crystal, symmetry, theory, result
monoclinic K2Mn2Si3O9, "Pc, #7", r²SCAN+U, shortest Si–O bond length 1.60 Å; shortest Mn–O bond length 2.03 Å; shortest K–O bond length 2.65 Å
CdSn2O2Br2, C2/m, r²SCAN+rVV10, shortest Sn–O bond length 2.16 Å; shortest Cd–O bond length 2.27 Å; shortest Cd–Br bond length 2.76 Å
monoclinic MnVI6, "C2/m, #12", r²SCAN+U+rVV10, shortest V–I bond length 2.76 Å; shortest Mn–I bond length 2.82 Å
orthorhombic Sr3Pd2Cu, "Pnma, #62", r2SCAN, shortest Pd–Cu bond length 2.56 Å; shortest Sr–Cu bond length 3.11 Å
monoclinic C18H14N4OS, "P2_1, #4", r²SCAN+rVV10, shortest H–N bond length 1.04 Å; shortest C–H bond length 1.08 Å; shortest C–O bond length 1.25 Å; shortest C–N bond length 1.31 Å; shortest C–C bond length 1.34 Å; shortest C–S bond length 1.73 Å
PdPtGe, P63mc, r2SCAN, shortest Pt–Ge bond length 2.48 Å; shortest Pd–Ge bond length 2.55 Å
hexagonal MgRhB, "P6_222, #180", r2SCAN, shortest B–B bond length 1.80 Å; shortest Rh–B bond length 2.20 Å; shortest Mg–B bond length 2.46 Å
monoclinic CsK3Cd2Sn2, "Pm, #6", r2SCAN, shortest Cd–Sn bond length 2.78 Å; shortest K–Sn bond length 3.72 Å; shortest Cs–K bond length 3.84 Å; shortest K–K bond length 3.85 Å
monoclinic CaLa2HfAs4, "P2/m, #10", r²SCAN+rVV10, shortest Hf–As bond length 2.77 Å; shortest Ca–As bond length 2.92 Å; shortest La–As bond length 2.98 Å
monoclinic TlMnCrSe3, "P2_1/m, #11", r2SCAN, shortest Mn–Se bond length 2.44 Å; shortest Cr–Se bond length 2.50 Å; shortest Tl–Se bond length 3.23 Å
orthorhombic Zr5Si2Sb2, "Cmce, #64", r2SCAN, shortest Si–Si bond length 2.54 Å; shortest Zr–Si bond length 2.78 Å; shortest Zr–Sb bond length 2.94 Å
triclinic CsTlSb, "P-1, #2", r²SCAN+rVV10, shortest Sb–Sb bond length 2.87 Å; shortest Tl–Sb bond length 3.13 Å; shortest Cs–Tl bond length 3.75 Å
tetragonal UCuAsN, "P4/nmm, #129", r2SCAN, shortest U–N bond length 2.26 Å; shortest Cu–As bond length 2.45 Å
monoclinic C16H12CdN6O4, "C2/c, #15", r²SCAN+rVV10, shortest N–H bond length 1.03 Å; shortest C–H bond length 1.08 Å; shortest C–O bond length 1.25 Å; shortest C–N bond length 1.31 Å; shortest C–C bond length 1.38 Å; shortest Cd–O bond length 2.26 Å
monoclinic K3Ce2InS6, "C2/m, #12", r²SCAN+rVV10, shortest In–S bond length 2.71 Å; shortest Ce–S bond length 2.86 Å; shortest K–S bond length 3.15 Å
trigonal Zr2CoCuSn2, "P3m1, #156", r2SCAN, shortest Co–Sn bond length 2.61 Å; shortest Cu–Sn bond length 2.61 Å; shortest Zr–Co bond length 2.68 Å; shortest Zr–Cu bond length 2.75 Å
hexagonal Nb3InBi5, "P6/mmm, #191", r²SCAN+rVV10, shortest Nb–Bi bond length 2.90 Å; shortest Nb–Nb bond length 2.90 Å; shortest In–Bi bond length 3.86 Å
TlPbFeBr5, C2/c, r²SCAN+U+rVV10, shortest Fe–Br bond length 2.46 Å; shortest Pb–Br bond length 2.91 Å; shortest Tl–Br bond length 3.18 Å
trigonal K3LiBe2H8, "P-3m1, #164", r2SCAN, shortest Be–H bond length 1.43 Å; shortest Li–H bond length 2.09 Å; shortest K–H bond length 2.65 Å
orthorhombic Bi3As, "Pmm2, #25", r²SCAN+rVV10, shortest Bi–As bond length 2.81 Å; shortest Bi–Bi bond length 2.99 Å
Ba3LaAu4, P4/mmm, r2SCAN, shortest Au–Au bond length 3.18 Å; shortest La–Au bond length 3.20 Å; shortest Ba–Au bond length 3.42 Å
CuMgF6, P312, r2SCAN, shortest Cu–F bond length 1.82 Å; shortest Mg–F bond length 2.01 Å
triclinic Ba4Pt3O9, "P1, #1", r2SCAN, shortest Pt–O bond length 1.98 Å; shortest Ba–O bond length 2.54 Å
FeAl, P4/mmm, r2SCAN, shortest Fe–Al bond length 2.55 Å
monoclinic CsCaTiCl6, "C2, #5", r²SCAN+U+rVV10, shortest Ti–Cl bond length 2.43 Å; shortest Ca–Cl bond length 2.70 Å; shortest Cs–Cl bond length 3.42 Å
Cs3Pt2O4, Cmcm, r2SCAN, shortest Pt–O bond length 2.00 Å; shortest Cs–O bond length 2.93 Å
tetragonal Y5Ni2In, "I4/mcm, #140", r2SCAN, shortest Ni–Ni bond length 2.73 Å; shortest Y–Ni bond length 2.86 Å; shortest Y–In bond length 3.28 Å
tetragonal LaPt2SbAs, "P4/nmm, #129", r2SCAN, shortest Pt–As bond length 2.53 Å; shortest Pt–Sb bond length 2.63 Å; shortest La–As bond length 3.34 Å
rhombohedral BiAuO2, "R-3m, #166", r2SCAN, shortest Au–O bond length 2.01 Å; shortest Bi–O bond length 2.39 Å
CoPd12Zn3, P4/mmm, r2SCAN, shortest Co–Pd bond length 2.72 Å; shortest Pd–Pd bond length 2.72 Å; shortest Pd–Zn bond length 2.72 Å
monoclinic NaBa3Pu2O9, "Cm, #8", r2SCAN, shortest Pu–O bond length 1.96 Å; shortest Na–O bond length 2.32 Å; shortest Ba–O bond length 2.71 Å
tetragonal VMn2Fe5, "I4/mmm, #139", r2SCAN, shortest Fe–Fe bond length 2.48 Å; shortest V–Fe bond length 2.48 Å; shortest Mn–Fe bond length 2.56 Å